At the GGA-PBE level, CdZnO2 (P3m1, no. 156) (on the lattice of MgZnO2) (remark: doubtful: the gap is so narrow that the bands may be crossed or inverted) shows a calculated direct band gap of 0.035 eV. According to GW (G0W0@PBE), HfZr2TiO8 (C222, no. 21) has a calculated direct band gap of 4.803 eV. At the r2SCAN+rVV10 level, WMoSe2Te2 (P3m1, no. 156) shows a calculated direct band gap of 1.295 eV. According to revPBE, ScGaN2 (R-3m, no. 166) (on the lattice of ScInN2) has a calculated direct band gap of 1.629 eV.